Simulation summary

- free-standing (011) slab of nonpolar orthorhombic (Pbcn) ZrO$_{2}$ with 8 cation layers, orientation given in the axes of a 5.0 × 5.6 × 5.2 Å cell, both faces clean: r2SCAN+rVV10 (remark: not checked against measurements; the Pbcn crystal isn't quite a minimum; it may have no barrier to the lower form; only metastable) tensile surface stress along the 5.03 Å in-plane lattice vector (compression negative) -1.84 N/m, surface stress component perpendicular to the 5.03 Å axis (positive in tension) -1.56 N/m, absolute value of the shear surface stress τ$_{xy}$ with x parallel to the 5.03 Å lattice vector 1.51 N/m
- clean GaSb(110), reaction Sb(CH3)3(g) → Sb(CH3)2* + CH3* (dissociative adsorption; Sb(CH3)2 goes to the Sb atom and CH3 to the Ga atom) at two bonded surface atoms (bare Ga and bare Sb), 1.58 nm² cell: r2SCAN+rVV10 bond distance of the new Sb-Sb bond in the product state 2.87 angstrom, d_C-Ga (new bond, final state) 1.97 angstrom
- the aqueous cleavage of the Ta-O bond of TaO(OH)2-OTaO(OH)2 (a cluster model of Ta2O5) by H3PO4, 4 further explicit waters, etchant at 1 mol/L, a path on which the metal first binds the new group: ωB97M-V/C-PCM//B3LYP-D4 (remark: this method missed its lab check; the metal has fewer neighbors than in many solids, so may react far more easily than its film; the metal may hold too few waters; ωB97M-V's barriers on metals are below measured ones; forms with a further bridge, which can be much lower, were left out) Gibbs free energy barrier at 25 °C (largest rise from the reactants or any preceding minimum) 76.4 kJ mol⁻¹, log10 of the reaction rate per bond in 1/s from the Eyring equation at 25 °C with 1 M etchant -0.6
- indium zinc oxide (amorphous, 1 In per 1 Zn), O atom (bonded to 1 In and 2 Zn; 1.98 Å from the defect) at interstitial H (charge -1; as a hydroxyl; nearest metals Zn at 2.4 Å, Zn at 2.5 Å, Zn at 2.8 Å, Zn at 2.8 Å and Zn at 2.8 Å): DFT-r2SCAN (remark: such values missed their lab check; a learned potential made the glass; it may ionize in a larger cell; metals trap two of the electrons, and in HSE06 such forms are almost never as stable as charge +1) ¹⁷O NMR quadrupolar coupling parameter C_Q 4.30 MHz, quadrupolar asymmetry parameter η$_{Q}$ 0.42
- cubic diamond (carbon), H-Si pair (H$_{\mathrm{i}}$–Si$_{\mathrm{C}}$), overall spin moment 0 μB when the defect charge is +1, 1 μB when it is 0, metastable arrangement when it is +1: DFT-HSE06 (remark: the pair isn't bound at some charges) total mass-weighted distortion ΔQ (+1/0) 2.53 amu^½ Å, peak atomic displacement for the +1/0 charge-state pair 1.18 angstrom
- reactant complex of the gas-phase oxidative addition Ru(PhEt) + PH3 → RuH(PhEt)(PH2), triplet; PhEt: ethylbenzene: ωB97X-D3(BJ) (ωB97X-V for some structures) entropy change from the isolated reactants at 298 K and 1 bar -146.5 J/(mol K)
- Al$_{7}$BN$_{8}$ (Cm, no. 8), Pt dopant on an Al site, ordered alloy, Wyckoff position 4b, coordinated by 4 N at an average distance of 1.90 Å: DFT-HSE06 emission linewidth at 300 K for hole capture by the -1 charge state 0.64 eV
- decomposition of surface-bound Ir(cyclo-CCHCHCHCH) to adsorbed Ir and adsorbed cyclo-CCHCHCHCH on iridium (100): harmonic transition-state theory on optB88-vdW//rev-vdW-DF2 (remark: the same calculation in rev-vdW-DF2 missed its lab check on barriers) log10 of the reverse rate coefficient in s⁻¹ per surface site at 300 °C, for unit coverages of the reacting species 10.1
- amorphous 3:1:1 indium-gallium-zinc oxide, In atom (bonded to 6 O; 2.77 Å from the defect) at interstitial H (charge +1; as a hydroxyl; nearest metals In at 2.6 Å, Ga at 2.7 Å, In at 2.7 Å, In at 2.8 Å and In at 2.8 Å): LAK on r2SCAN geometries (remark: such values missed their lab check, which had only other elements; a learned potential made the glass) nuclear quadrupole interaction constant C_Q(¹¹⁵In) -115 MHz
- BiSbTe3 (P2/m), Al on Bi's site, an ordered alloy, with the pure elements as reservoirs: r2SCAN+rVV10 with HSE06 band edges (remark: an unsure finite-size correction; not checked against measurements) defect formation energy E^f for a mid-gap Fermi level -0.25 eV, stable charge state q at midgap E$_{F}$ 0.00 e
- Ge(110), with one H on each top Ge atom, after adsorbing 1.5 O per nm², removal of one surface atom as GeO(g), 1.36 nm² cell: HSE06//r2SCAN+rVV10 (remark: not checked against measurements; an upper bound) E$_{rem}$, lowest value among the sites found, any ligands sourced from the surface 3.48 eV
- In_Zr in a-Ru$_{50}$Zr$_{50}$, unweighted average over sites: RPBE on r2SCAN geometries (remark: the same calculation in r2SCAN missed its lab check; a learned potential made the glass; only 1 site gave a value; sites were chosen for an easy hop of the host's atom) Q − Q$_{self}$ for the vacancy hop, with Zr as the self-diffusing atom (barrier difference less binding) -0.16 eV
- amorphous 1:4:1 indium-gallium-zinc oxide, O atom (bonded to 1 In and 2 Ga; 2.59 Å from the defect) at an O vacancy holding one H (charge -1; as H on metal; the missing O was bonded to 1 In and 2 Ga; nearest metals In at 1.8 Å, Ga at 1.8 Å, Ga at 2.4 Å, Ga at 3.2 Å and Ga at 3.3 Å): LAK on r2SCAN geometries (remark: such values missed their lab check; a learned potential made the glass; metals trap two of the electrons, and in HSE06 such forms are almost never as stable as charge +1) ¹⁷O NMR quadrupolar coupling parameter C_Q 5.45 MHz
- clean GaN(10$\bar{1}$0) surface, surface Ga atom (bonded to 3 N, and to F of the adsorbate; 0.1 Å below the adsorbate-free surface's top heavy atom) beside intact adsorbed BF3, adsorbed at a surface density of 1.01 × 10¹⁴ per cm²: HSE06 ΔSCF on r2SCAN+rVV10 geometries (remark: its lab check passed, but had no case like this; partly dissociated, with a bond stretched by over 18%; its calibration, in a metal, may not carry over) Ga 2p3/2 binding energy (referenced to the vacuum level of the adsorbate-free surface, calibrated to one measured line) 1122.04 eV
- reaction H$_{2}$* → 2 H* on Cl-precovered (8.1 nm⁻²), Si-terminated tetragonal MoSi$_{2}$(112), supercell area of 1.24 nm²: RPBE//rev-vdW-DF2 (remark: the surface itself rearranges; the layer rearranges into a lower form than its reference; the layer has a lower arrangement that the search missed; counts from the reactant's rearranged layer; may include a further rebuilding of the surface; DFT didn't follow the whole path) activation energy from the adsorbed reactant 1.16 eV
- zircon (ZrSiO$_{4}$), La dopant on a Zr site, charge 0, spin 1/2, about C1 symmetry, nucleus: Si with 4 O at 1.61 to 1.66 Å, 2.86 Å from the atom with the most spin: DFT-HSE06 (remark: the defect's images may have set the spin's place; the isotropic part lacks core polarization) ²⁹Si A-tensor principal component of least magnitude 11.7 MHz, ²⁹Si hyperfine parameter A$_{2}$ (principal values ordered by magnitude) 13.2 MHz, largest-magnitude principal component of A(²⁹Si) 13.6 MHz